{"compound": "tetragonal WHfScO6", "space_group": "P42nm, No. 102", "method": "r2SCAN+U", "mh* (ab plane) [mₑ]": 14, "mh* along c [mₑ]": 22}
{"compound": "orthorhombic SnAg2GeS4", "space_group": "Ama2, No. 40", "method": "r2SCAN", "hole effective mass along [100] [mₑ]": 0.68, "mh* along c [mₑ]": 0.73, "hole mass along the b-axis [mₑ]": 2.6}
{"compound": "orthorhombic SrTeS3", "space_group": "Pnma, No. 62", "method": "r2SCAN+rVV10", "mh* along c [mₑ]": 0.56, "hole mass along the b-axis [mₑ]": 0.65, "hole effective mass along [100] [mₑ]": 3.4}
{"compound": "orthorhombic Cd2MgO3", "space_group": "Cmc21, No. 36", "method": "r2SCAN", "hole effective mass along [100] [mₑ]": 2.1, "hole mass along the b-axis [mₑ]": 2.2, "mh* along c [mₑ]": 4.5}
{"compound": "rhombohedral Mg2BiTlO6", "space_group": "R3, No. 146", "method": "r2SCAN", "mh* (ab plane) [mₑ]": 3.7, "mh* along c [mₑ]": 2.8}
{"compound": "RbTlSe", "space_group": "P21/m", "method": "r2SCAN+rVV10", "hole mass along the b-axis [mₑ]": 0.74, "hole effective mass along [100] [mₑ]": 0.80, "out-of-plane hole effective mass (⊥ ab) [mₑ]": 8.2}
{"compound": "NaPH2", "space_group": "C2/c", "method": "r2SCAN", "hole effective mass along [10−1] [mₑ]": 0.50, "hole mass along the b-axis [mₑ]": 1.9, "hole effective mass at 2° from [101] [mₑ]": 2.2}
{"compound": "KBiIF3", "space_group": "C2/m", "method": "r2SCAN", "hole mass along the b-axis [mₑ]": 0.39, "hole effective mass along [100] [mₑ]": 1.8}
{"compound": "orthorhombic Sn3Ba4O10", "space_group": "Cmce, No. 64", "method": "r2SCAN", "hole mass along the b-axis [mₑ]": 3.0, "hole effective mass along [100] [mₑ]": 5.5, "mh* along c [mₑ]": 7.9}
{"compound": "Ra2SrSe3", "space_group": "P-3m1", "method": "r2SCAN+rVV10", "mh* (ab plane) [mₑ]": 0.98, "mh* along c [mₑ]": 1.0}
{"compound": "K2ZrO3", "space_group": "Pnma", "method": "r2SCAN", "hole effective mass along [100] [mₑ]": 1.6, "mh* along c [mₑ]": 2.7, "hole mass along the b-axis [mₑ]": 46}
{"compound": "triclinic Rh2Li6O7", "space_group": "P-1, No. 2", "method": "r2SCAN", "hole mass 14° off the bc-plane normal [mₑ]": 1.9, "effective hole mass along a direction tilted 13° from the normal to the a–b plane [mₑ]": 2.6, "hole effective mass at 17° from the b axis [mₑ]": 5.2}